DFT results

According to SevenNet-0 (machine-learned potential), BiCu2O4 (space group I4_1/a, #88) has a ΔHf of -0.87 eV atom⁻¹.
According to r2SCAN, ordered Ta0.5Nb1.5C (space group Pmc2_1, #26) has a ΔHf of -0.65 eV atom⁻¹.
According to PBEsol, La2Ir2Ni (space group Immm) has a ΔHf of -0.53 eV atom⁻¹.
According to r2SCAN, As2SSc3 (space group Immm, #71) has a ΔHf of -1.83 eV atom⁻¹.
According to r2SCAN, At2Bi3LiO4 (space group Amm2, #38) has a ΔHf of -1.33 eV atom⁻¹.
According to PET-MAD-S 1.6 (machine-learned potential), H6IrNaRa (space group F-43m, #216) has a ΔHf of -0.52 eV atom⁻¹.
According to r2SCAN, Ba2Mg3O6Sr (space group C2, #5) has a ΔHf of -2.82 eV atom⁻¹.
At the LDA level, CdCsF5Rb2 (space group Immm, #71) (remark: doubtful: it includes the strain energy of another functional's geometry) shows a ΔHf of -2.70 eV atom⁻¹.
At the PET-OMat-S (machine-learned potential) level, TaCuZn2 (space group P4mm) shows a ΔHf of -0.02 eV atom⁻¹.
At the MACE-MPA-0 (machine-learned potential) level, Al4LaO12Sc3 (space group Im-3m, #229) shows a ΔHf of -3.10 eV atom⁻¹.
At the WC level, MoO6TaV (space group P-42_1m, #113) (remark: doubtful: it includes the strain energy of another functional's geometry) shows a ΔHf of -2.55 eV atom⁻¹.
According to HSE06, Zr2TeSe (space group Pmc21) has a ΔHf of -1.20 eV atom⁻¹.
According to MACE-MPA-0 (machine-learned potential), Al8NiRh3 (space group Pm-3m, #221) has a ΔHf of -0.62 eV atom⁻¹.
At the PBEsol level, Ba2Nb4O15Pb2Sr (space group P3m1, #156) shows a ΔHf of -2.67 eV atom⁻¹.
At the MACE-MPA-0 (machine-learned potential) level, AgAu3Sr2 (space group Cm, #8) shows a ΔHf of -0.65 eV atom⁻¹.
According to HSE06, Y2SbTe (space group P4/mmm) (remark: doubtful: it includes the strain energy of another functional's geometry) has a ΔHf of -1.52 eV atom⁻¹.
According to MACE-MPA-0 (machine-learned potential), Al3Fe2Si (space group Fd-3m, #227) has a ΔHf of -0.42 eV atom⁻¹.
According to vdW-DF-C09, O8Pb5Sr3 (space group Cm, #8) (remark: doubtful: it includes the strain energy of another functional's geometry) has a ΔHf of -1.91 eV atom⁻¹.
At the r2SCAN level, Al5Ir4Nb (space group P4/mmm, #123) shows a ΔHf of -0.91 eV atom⁻¹.
At the SevenNet-0 (machine-learned potential) level, AgBrCl3Cu (space group P1, #1) (remark: doubtful: it includes the strain energy of another functional's geometry) shows a ΔHf of -0.45 eV atom⁻¹.
According to AM05, ordered Mg0.25Cd0.75O (space group Pmmm, #47) has a ΔHf of -1.44 eV atom⁻¹.
At the r2SCAN level, In2Lu5OSc (space group I4mm, #107) shows a ΔHf of -0.95 eV atom⁻¹.
At the r2SCAN level, Nb2CN (space group Imm2) shows a ΔHf of -0.85 eV atom⁻¹.
According to PET-MAD-S 1.6 (machine-learned potential), Bi2CSc2Ti2 (space group I4/mmm, #139) has a ΔHf of -0.76 eV atom⁻¹.